compound & symmetry & method & volume per atom [A^3/atom] \\
\hline
Ni2ZrSb & Fm-3m & PBE & 16 \\